Simulation summary

At the LDA level, a sheet of scandium(III) telluride (R$\bar{3}$m) (2L) shows an electron affinity of 5.12 eV.